Calculated properties

- amorphous HfO2 with 6.7 OH per nm², reaction [C2H2N3]* + Hf(NMe2)4 → NMe2* + [C2H2N3]Hf(NMe2)3* (Hf(NMe2)4 = tetrakis(dimethylamido)hafnium) at a full inhibitor layer of 1,2,4-triazole (bound by triazole + OH* → C2H2N3* + H2O; 4.2 per nm²), 1.19 nm² cell, gas at 10 Pa: transition-state theory on HSE06-D3(BJ)//r2SCAN+rVV10 (remark: not checked against measurements; an unconfirmed saddle; one patch of a glass that a learned potential made; with estimated vibrations) log10 of the rate constant from the adsorbed state in s⁻¹ at 250 °C 0.5
- gaseous BH2(CF3), name: (trifluoromethyl)borane: PBE0-D3(BJ)//ωB97X-D3(BJ) (remark: not checked against measurements) vertical electron affinity EA_v 0.80 eV, adiabatic electron affinity 1.08 eV, E(neutral) − E(anion) at the anion's equilibrium geometry 1.34 eV
- a-SiCN:H with 39 at.% H (modeled as Si<sub>36</sub>N<sub>22</sub>C<sub>28</sub>H<sub>54</sub>), one HF molecule, at the bottleneck of one cell, ring of 13 Si, 10 C and 3 N atoms, centered 2 Å from the nearest atom of the unperturbed glass, shortest contact H–H 1.58 Å: transition-state theory on r2SCAN+rVV10 (remark: not checked against measurements; the glass is a bond-switching model; may hold only below about 10^-1 Pa; for the intact gas, which may also react with the glass; uncertain by an order of magnitude or more; a real film may be far more permeable) log_10 of the 25 °C dilute-gas permeability through that cell, expressed in mol s⁻¹ m⁻¹ Pa⁻¹ -15.4
- adsorbed layer of O atoms on Al-terminated Al<sub>3</sub>Ti(110), periodic surface cell of 1.4 square nanometres: optB88-vdW//rev-vdW-DF2 (remark: not checked against measurements) average formation energy per adsorbate at a coverage of 0.7 nm⁻², relative to gas-phase O<sub>2</sub> -4.42 eV
- amorphous InGaZnO<sub>4</sub>, O atom (neighbours Ga at 1.92 Å (which has 5 O), Zn at 1.92 Å (3 O), Zn at 1.97 Å (4 O); 3.32 Å from the defect) at an O vacancy (charge 0; the missing O was bonded to 1 In, 1 Ga and 2 Zn; nearest metals Ga at 1.8 Å, In at 2.3 Å, Zn at 2.5 Å, Zn at 2.5 Å and Zn at 3.2 Å): LAK with a full core hole on r2SCAN geometries (remark: such values missed their lab check; a learned potential made the glass) O K-edge absorption onset shift relative to the same atom without the defect -0.03 eV, O K-edge XAS centroid shift vs. the same atom in the defect-free structure -0.18 eV
- antipolar orthorhombic (Pbca) ZrO2 with Mg on 3.12% of the cation sites and compensating vacancies on 1.56% of the O sites, clamped to the polar phase's (001) plane at +1% biaxial strain, in its own lowest orientation, one quasi-random Zr31MgO63 cell: HSE06 on r2SCAN+rVV10 geometries (remark: not checked against measurements) highest occupied level relative to that of the polar Pca2_1 film, aligned at the anions -0.10 eV, conduction band minimum relative to that of the polar Pca21 film (aligned at the anions) 0.02 eV
- reaction CH3NCH* → CH3N* + CH* on Si/Ti-terminated C54-TiSi2(131) (axes a < b < c): RPBE//rev-vdW-DF2 (remark: the surface itself rearranges) forward barrier E<sub>a</sub>,fwd, referenced to the adsorbed reactant 1.28 eV
- interstitial H near the interfaces of the HfO<sub>2</sub>/SiO<sub>2</sub> stack on Si(001), depth 0.7 Å in Si at interface 1 (top (001) Si face against SiO<sub>2</sub>), bonded to 2 Si in charge state +1 and to 1 Si in charge state -1: TASK (remark: one site in one model; shallow levels aren't counted) stable charge state q for E<sub>F</sub> = E<sub>V</sub> (Si) 1 e, equilibrium defect charge for the Fermi level at E<sub>C</sub> of Si -1 e
- amorphous InGaZnO_x (In/Ga/Zn molar ratio 2/1/1), In atom (bonded to 6 O; 3.84 Å from the defect) at an O vacancy (charge +2; the missing O was bonded to 1 In and 2 Ga; nearest metals In at 2.0 Å, Ga at 2.6 Å, Ga at 2.7 Å, Zn at 3.1 Å and Zn at 3.3 Å): r2SCAN (remark: such values missed their lab check, which had only other elements; a learned potential made the glass; the sign means little, as η is near 1) quadrupole coupling constant C_Q of ¹¹⁵In 238 MHz, quadrupolar asymmetry parameter η<sub>Q</sub> 0.91
- AlNi (space group Pm-3m), unsupported (100) film with a thickness of 0.43 nm, made, 3 atomic planes thick, aluminum outermost on each side: r2SCAN N(E<sub>F</sub>) 0.549 states/(eV atom)
- SiI<sub>3</sub>CH<sub>2</sub>CHCH<sub>2</sub>(ads) → CH<sub>2</sub>CHCH<sub>2</sub>(ads) + SiI<sub>3</sub>(ads) on PtSi(011) with Si termination, axes b < a < c: r2SCAN+rVV10//rev-vdW-DF2 (remark: the same calculation in rev-vdW-DF2 missed its lab check; a much lower path may exist; only an estimate, as no saddle converged) forward barrier E<sub>a</sub>,fwd, referenced to the adsorbed reactant 1.63 eV, energy of the activated complex relative to the reactant in the gas phase -0.76 eV
- the aqueous cleavage of the Si-Si bond of SiH2(OH)-Si(SiH3)2GeH3 (a cluster model of SiGe) by HF2⁻, 3 further explicit waters, etchant at 1 mol/L, associative path: LC-ωPBE-D3(BJ)/SMD//B3LYP-D4 (remark: this method missed its lab check; the change with temperature is unreliable; rough, as its top isn't a saddle) log10 of the pseudo-first-order Eyring rate constant per bond in s⁻¹ at 80 °C and 1 mol/L etchant 0.0
- decomposition of chemisorbed or physisorbed SiH<sub>3</sub>F to surface-bound SiH<sub>2</sub>F and H on Co/Si-terminated CoSi(100): optB88-vdW//rev-vdW-DF2 (remark: the same calculation in rev-vdW-DF2 missed its lab check; it probably has a faster way to split) forward barrier E<sub>a</sub>,fwd, referenced to the adsorbed reactant 0.24 eV, energy of the activated complex relative to the reactant in the gas phase -0.86 eV
- F-for-O substitution in a monoclinic HfO<sub>2</sub>(001) stack with TiN(111) electrodes on both sides, 2.2 Å from the outermost atomic plane of the electrode at interface 1, coordinated by 2 Hf and 1 Ti, 6.3×10¹³ cm⁻²: PBEsol (remark: one site in one model) Bader electron transfer from the defect to the electrode 0.21, Bader charge of the F atom -0.82 e
- the aqueous cleavage of the Si-N bond of Si(OPO(OH)2)(OH)2-NHSiH3 (a cluster model of nitride in phosphoric acid) by water (helped by H3PO4), 3 further explicit waters, etchant at 1 mol/L, associative path: ωB97M-V/SMD//B3LYP-D4 (remark: this method missed its lab check) electronic energy of the post-reactive complex measured from the reactants at infinite separation -140.5 kJ mol⁻¹
- NH<sub>3</sub>(ads) on Mo(110), periodic surface cell of 1.12 square nanometres: harmonic free energies on RPBE//rev-vdW-DF2 (remark: rough, and ignores reactions) equilibrium coverage at 200 °C and 10 Pa NH<sub>3</sub> 0.0 per nm², equilibrium coverage at 300 °C and 10 Pa NH<sub>3</sub> 0.0 per nm², equilibrium coverage at 400 °C and 10 Pa NH<sub>3</sub> 0.0 per nm²